{"compound": "Y3Si2C2", "space_group": "I4/mmm", "method": "r2SCAN meta-GGA", "remark": "without LO-TO splitting", "highest Γ-point phonon frequency [1/cm]": 818}
{"compound": "HfCu2Zn", "space_group": "P4/mmm, tetragonal", "method": "MACE-MPA-0 (machine-learned potential)", "remark": "without LO-TO splitting", "highest Γ-point phonon frequency [1/cm]": 145}
{"compound": "NbMn8Fe3", "space_group": "P3m1, trigonal", "method": "SevenNet-0 (machine-learned potential)", "remark": "without LO-TO splitting", "highest Γ-point phonon frequency [1/cm]": 318}
{"compound": "HfPtGe", "space_group": "P-62m, hexagonal", "method": "DFT (PBEsol)", "remark": "without LO-TO splitting", "highest Γ-point phonon frequency [1/cm]": 252}
{"compound": "Cu5Zn2Al", "space_group": "I4/mmm, tetragonal", "method": "DFT (PBEsol)", "remark": "without LO-TO splitting", "highest Γ-point phonon frequency [1/cm]": 301}
{"compound": "Fe4Pd3Ni", "space_group": "I4/mmm, tetragonal", "method": "SevenNet-l3i5 (machine-learned potential)", "remark": "without LO-TO splitting", "highest Γ-point phonon frequency [1/cm]": 317}
{"compound": "HfGeO4", "space_group": "I-4m2", "method": "SevenNet-l3i5+D3(BJ) (machine-learned potential)", "remark": "without LO-TO splitting", "highest Γ-point phonon frequency [1/cm]": 716}
{"compound": "Lu2GeO2", "space_group": "I4/mmm, tetragonal", "method": "MACE-MPA-0 (machine-learned potential)", "remark": "without LO-TO splitting", "highest Γ-point phonon frequency [1/cm]": 552}
{"compound": "Sc4ZrFe5", "space_group": "P4/mmm, tetragonal", "method": "MACE-MPA-0 (machine-learned potential)", "remark": "without LO-TO splitting", "highest Γ-point phonon frequency [1/cm]": 204}
{"compound": "Cd2TaN3", "space_group": "C2/m", "method": "DFT (PBEsol)", "remark": "without LO-TO splitting", "highest Γ-point phonon frequency [1/cm]": 663}
{"compound": "Ca2HfTi3Ir4", "space_group": "C222, orthorhombic", "method": "MACE-MPA-0 (machine-learned potential)", "remark": "without LO-TO splitting", "highest Γ-point phonon frequency [1/cm]": 269}
{"compound": "V5Pb", "space_group": "Cmmm, orthorhombic", "method": "HSE06 hybrid DFT", "remark": "without LO-TO splitting", "highest Γ-point phonon frequency [1/cm]": 326}